r2SCAN+rVV10 gives vacancy-compensated Ho-doped HfO2 in the antipolar Pbca structure, 12.5% Ho on cation sites, 3.12% V_O on O sites (stress-free, one quasi-random Hf28Ho4O62 cell) a mean Bader charge of Ho of 2.21 e, a mean Bader charge of Hf of 2.72 e and a mean Bader charge of O of -1.37 e.

r2SCAN+rVV10 gives tetragonal (P42/nmc) ZrO2 with Ho on 6.25% of the cation sites and compensating vacancies on 1.56% of the O sites (stress-free, one quasi-random Zr30Ho2O63 cell) a mean Bader charge of Ho of 2.22 e, a mean Bader charge of Zr of 2.69 e and a mean Bader charge of O of -1.35 e.